Formula & System & Functional & Remark & Result \\
\hline
nitrogen substituted on the oxygen site at the 180° domain wall on (010) in ferroelectric Pca2_1 Hf$_{0.5}$Zr$_{0.5}$O$_{2}$ & with the tetragonal pattern reversed and the polar layers in register, which is locally Pbca, cations ordered in planes that alternate along c, at +1% biaxial strain across the polar axis, charge -1, defect at (0.25, 0.25, 0.25) of the non-polar parent's cell, 4-fold O site, one defect per 53 Å² of wall & PBEsol on r2SCAN+rVV10 geometries & not checked against measurements; uncorrected for its images' field, which can attract the wall & binding energy to the wall (positive if they attract) 0.021 eV; size of its energy difference between the two domains 0.009 eV \\
tungsten substituted on the hafnium site at the 180° domain wall on (100) in ferroelectric Pca2_1 Hf$_{0.5}$Zr$_{0.5}$O$_{2}$ & with the tetragonal pattern reversed and the polar layers in register, cations ordered in planes that alternate along c, charge +2, defect at (0, 0, 0) of the non-polar parent's cell, one defect per 51 Å² of wall & PBEsol on r2SCAN+rVV10 geometries & not checked against measurements; uncorrected for its images' field, which can attract the wall & binding energy to the wall (positive if they attract) 0.163 eV; size of its energy difference between the two domains 0.008 eV \\
La substituting for Hf paired with an O vacancy at the 180° domain wall on (010) in polar orthorhombic (Pca2₁) HfO$_{2}$ & Pbca-type DW (tetragonal-mode reversal, no polar-layer shift), charge state +1, complex at (0, 0, 0) and (-0.25, -0.25, -0.25) of the nonpolar parent, 3-coordinate O site, 53 Å² of DW per complex & r2SCAN on r2SCAN+rVV10 geometries & not checked against measurements; the defect changes its form as the wall passes; a layer can be half reversed, so the wall's places are only nominal; uncorrected for its images' field, which can attract the wall & binding energy to the wall (positive if they attract) -0.021 eV \\
vacancy on the O sublattice at the 180° ferroelectric domain wall on (100) in polar orthorhombic (Pca2₁) Hf$_{0.5}$Zr$_{0.5}$O$_{2}$ & tetragonal displacement pattern kept, polar layers unshifted, cations ordered on alternate (001) planes, +2 charge state, defect at (x, y, z) = (0.25, 0.75, 0.25) of the nonpolar parent cell, 3-fold O site, areal defect density 1/(51 Å²) on the wall & HSE06 on r2SCAN+rVV10 geometries & not checked against measurements; the defect changes its form as the wall passes; a layer can be half reversed, so the wall's places are only nominal; the periodic cell distorts the wall's potential step; the wall slides freely from some places; the fixed cell favours places midway through a step; uncorrected for its images' field, which can attract the wall & binding energy to the wall (positive if they attract) 0.659 eV \\
N substituting for O at a (011)-oriented head-to-tail 90° domain wall in ferroelectric orthorhombic HfO$_{2}$ (Pca21) & a twin that exchanges b and c, by the operation (a,c,b), charge -1, defect at (0.25, 0.75, 0.25) of the non-polar parent's cell, O site 3-fold in one domain and 4-fold in the other, one defect per 74 Å² of wall & PBEsol on r2SCAN+rVV10 geometries & not checked against measurements; the periodic cell distorts the wall's potential step; the wall slides freely from some places; a deeper place may be missing; uncorrected for its images' field, which can attract the wall & binding energy to the wall (positive if they attract) 0.055 eV \\
Nd in place of Al at the 180° domain wall on (11-20) in wurtzite AlN & the armchair inversion boundary, charge 0, one defect per 107 Å² of wall & PBEsol on r2SCAN+rVV10 geometries & not checked against measurements & binding energy to the wall (positive if they attract) 0.035 eV; size of its energy difference between the two domains 0.000 eV \\
Y substituting for Hf paired with an O vacancy at the 180° domain wall on (010) in polar orthorhombic (Pca2₁) HfO$_{2}$ & Pbca-type DW (tetragonal-mode reversal, no polar-layer shift), charge state +1, complex at (0, 0, 0) and (0.25, -0.25, -0.25) of the nonpolar parent, 3-coordinate O site, 53 Å² of DW per complex & r2SCAN on r2SCAN+rVV10 geometries & not checked against measurements; uncorrected for its images' field, which can attract the wall & binding energy to the wall (positive if they attract) 0.005 eV; size of its energy difference between the two domains 0.235 eV \\
H$_{i}$⁺ bonded to O at the 180° domain boundary on the (010) plane in polar Pca2₁ ZrO$_{2}$ & DW type: tetragonal pattern conserved with no polar-layer offset, charge: +1, defect position in nonpolar parent cell: (0.25, 0.75, 0.25), site: 3-fold O, DW area per defect: 54 Å² & LDA on r2SCAN+rVV10 geometries & not checked against measurements; the proton changes its anion as the wall passes; the wall slides freely from some places; a lower form on the path isn't counted; uncorrected for its images' field, which can attract the wall & binding energy to the wall (positive if they attract) -0.009 eV \\
substitutional W on the Nb site at the 180° (11$\bar{2}$0) domain wall of LiNbO$_{3}$ (R3c) & Y-type domain wall, defect charge +1, position (0.5, 0.5, 0.5) referred to the paraelectric parent's rhombohedral cell, one defect per 82 Å² in the wall plane & HSE06 on r2SCAN+rVV10 geometries & not checked against measurements; uncorrected for its images' field, which can attract the wall & binding energy to the wall (positive if they attract) 0.038 eV; size of its energy difference between the two domains 0.002 eV \\
hydrogen substituted on the oxygen site at the 180° domain wall on (010) in ferroelectric Pca2_1 HfO$_{2}$ & q = +1, O site (CN 4), defect at frac. coords. (0.25, 0.25, 0.25) of the nonpolar parent, Pbca-type DW with tetragonal mode flipped and polar layers in register, DW area 53 Å²/defect & r2SCAN on r2SCAN+rVV10 geometries & not checked against measurements; uncorrected for its images' field, which can attract the wall & binding energy to the wall (positive if they attract) -0.002 eV; size of its energy difference between the two domains 0.000 eV \\
Y in place of Hf at the head-to-tail 90° domain wall on (011) in polar orthorhombic (Pca21) Hf0.5Zr0.5O2 & a twin that exchanges b and c, by the operation (a,c,b), cations ordered in planes that alternate along a, charge -1, defect at (0, 0, 0) of the non-polar parent's cell, one defect per 75 Å² of wall & LDA on r2SCAN+rVV10 geometries & not checked against measurements; the periodic cell distorts the wall's potential step; a deeper place may be missing; uncorrected for its images' field, which can attract the wall & binding energy to the wall (positive if they attract) 0.073 eV \\
complex of one Hf-site Al dopant and one O vacancy at the (011)-oriented head-to-tail 90° domain wall of polar orthorhombic Hf$_{0.5}$Zr$_{0.5}$O$_{2}$ (Pca21) & a twin that exchanges b and c, by the operation (a,c,b), cations ordered in planes that alternate along a, charge +1, defect at (0, 0, 0) and (0.25, -0.25, -0.25) of the non-polar parent's cell, 3-fold O site, one defect per 75 Å² of wall & r2SCAN+rVV10 & not checked against measurements; the periodic cell distorts the wall's potential step; the wall slides freely from some places; uncorrected for its images' field, which can attract the wall & binding energy to the wall (positive if they attract) 0.777 eV \\